tantalum monoboride (001) on top of gold(111), fit 2
functional: r2SCAN+rVV10
work of separation W_sep: 3.05 J/m2
shortest interatomic distance across the interface: 2.22 Å
Φ(TaB) − Φ(Au): -1.47 eV

holmium(0001) on top of titanium disilicide (010) [Fddd], fit 4
functional: r2SCAN+rVV10
work of separation W_sep: 3.07 J/m2
shortest interatomic distance across the interface: 2.72 Å
Φ(Ho) − Φ(TiSi₂): -0.977 eV

copper gallium diselenide (110)/strontium titanate (110) heterojunction
functional: r2SCAN+rVV10 with HSE06 band edges
valence band lineup (CuGaSe₂ measured from SrTiO₃): 2.69 eV
conduction band lineup (CuGaSe₂ measured from SrTiO₃): 0.716 eV

VZr on top of a-Al₂O₃
functional: r2SCAN
remark: a learned potential made the glass; this method failed a lab check: effective work function on HfO₂
effective work function: 3.72 eV

indium(101) on top of cobalt aluminide (100), fit 3
functional: r2SCAN+rVV10
work of separation W_sep: 3.93 J/m2
shortest interatomic distance across the interface: 2.52 Å
Φ(In) − Φ(CoAl): -0.293 eV

ruthenium on top of a-SiO₂
functional: r2SCAN
remark: a learned potential made the glass
effective work function: 4.41 eV
workfunction of the detached gate metal: 4.59 eV
unrelaxed Wad: 0.842 J/m2

CaCd₂Sb₂(101̄1) on top of magnesium oxide (100)
functional: r2SCAN+rVV10
work of separation W_sep: 0.413 J/m2
shortest interatomic distance across the interface: 2.40 Å
interface dipole barrier: 0.639 eV

SrPd₅(101̄0)/zinc aluminum selenide (100) contact
functional: r2SCAN+rVV10 with HSE06 band edges
remark: this method failed a lab check: a barrier's change between two metals on one substrate
n-SBH: 1.76 eV
p-SBH: 1.47 eV